{"formula": "amorphous In-Ga-O with In:Ga = 1:2", "case": "O atom (bonded to 1 In and 2 Ga; 2.81 Å from the defect) at interstitial H (charge +1; as a hydroxyl; nearest metals Ga at 2.5 Å, In at 2.9 Å, In at 2.9 Å, Ga at 3.0 Å and Ga at 3.2 Å)", "xc": "LAK on r2SCAN geometries", "remark": "such values missed their lab check; a learned potential made the glass; the structure isn't a minimum in HSE06", "quadrupole coupling C_Q of ¹⁷O [MHz]": 4.95}
{"formula": "gaseous GaCl2(OCH2CF3)", "case": "name: dichloro(2,2,2-trifluoroethoxo)gallium", "xc": "binary-encounter-Bethe (BEB) theory on Hartree-Fock orbitals with an ωB97M-V threshold", "remark": "this method missed its lab check", "peak total electron-impact ionization cross section [Å²]": 15.3}
{"formula": "cluster of 2 Re atoms on a single layer of 1T-HfS2", "case": "lowest flat-lying form", "xc": "r2SCAN+rVV10", "remark": "its magnetic state differs between methods; the flat form isn't level", "shortest Re-Re distance within the cluster [Å]": 2.47, "shortest distance to a surface S atom [Å]": 2.29, "net Bader charge on the cluster [e]": 0.69, "net Hirshfeld spin moment on the cluster [μB]": 3.1, "adhesion energy against the free cluster frozen in this shape (positive if bound) [eV]": 5.17}
{"formula": "rhombohedral ZnInGaO4", "sg": "R3m, rhombohedral", "case": "Ir on the In site (Ir_{In}), ordered model, neutral", "xc": "HSE06 (partly with r2SCAN force constants) + T-matrix", "remark": "not checked against measurements; the real, disordered material conducts heat much less well", "lowest resonant phonon-scattering frequency (sharp or broad, from the scattering phase shifts) [THz]": 3.8}
{"formula": "rearranged form of bare C54-TiSi2(001), after adsorbing 0.6 O per nm²", "case": "removal of one surface atom as SiO(g), 1.57 nm² cell", "xc": "RPBE//r2SCAN+rVV10", "remark": "not checked against measurements; a rebuilt layer, which a real surface needn't reach; an upper bound", "removal energy (at the easiest site found, with any ligands taken from the surface) [eV]": 3.09}
{"formula": "O_i near the SiO2/4H-SiC interface on the polar c-plane faces", "case": "0.3 Å into the 4H-SiC from interface 1, the Si face, (0001), of 4H-SiC against SiO2, bonded to 1 C + 1 Si at charge 0, bonded to 4 Si at charge -2", "xc": "HSE", "remark": "one site in one model; one charge is only metastable; its depth differs with its charge; this method missed its lab check", "transition level above valence band of 4H-SiC (0/-1) [eV]": 6.09, "transition level below conduction band of 4H-SiC (0/-1) [eV]": -2.96, "transition level above valence band of amorphous SiO2 (0/-1) [eV]": 8.27, "transition level below conduction band of amorphous SiO2 (0/-1) [eV]": -0.80, "transition level above valence band of 4H-SiC (0/-2) [eV]": 3.57, "transition level below conduction band of 4H-SiC (0/-2) [eV]": -0.44}
{"formula": "reaction of Ta(CH3)3Cl2 with CH3CH2OH to form Ta(CH3CH2O)(CH3)3Cl and HCl in the gas phase", "xc": "PW6B95-D3(BJ)//ωB97X-D3(BJ)", "remark": "the same calculation in ωB97M-V missed its lab check on transition metals' reaction enthalpies", "reaction enthalpy at 298 K [kJ/mol]": -15.4}
{"formula": "amorphous In-Ga-Zn oxide (In:Ga:Zn = 2:1:2)", "case": "O atom (of a hydroxyl; neighbours Ga at 1.98 Å (which has 4 O), In at 2.24 Å (5 O), In at 2.31 Å (6 O); H at 1.031 Å; 1.03 Å from the defect) at interstitial H (charge +1; as a hydroxyl; nearest metals In at 2.6 Å, In at 2.7 Å, Ga at 2.7 Å, In at 2.8 Å and In at 3.0 Å)", "xc": "LAK ΔSCF on r2SCAN geometries", "remark": "a learned potential made the glass; without the cell's charged background, about 0.2 eV higher per unit of positive charge", "core-level O 1s binding-energy shift (relative to its element's mean in the defect-free film) [eV]": 1.36}